Formula	Case	Method	Remark	Energy of the molecule beside the bond before it reacts (relative to the free gas and the empty glass) [eV]
low-k organosilicate glass (SiCOH) with a 1:3 CH3:Si ratio (Si₃₀C₁₀O₅₅H₃₀ supercell)	reaction Si-CH3 + H2S → Si-SH + CH4 of one molecule with one Si-CH3 bond, at one 1.84 Å bond picked for a low product, with the attacked Si bonded to 3 O and 1 C, and the leaving C to 3 H and 1 Si at angles of 110°, 111° and 112° to the bond	r2SCAN on r2SCAN+rVV10 geometries	not checked against measurements; the glass is a bond-switching model	-0.22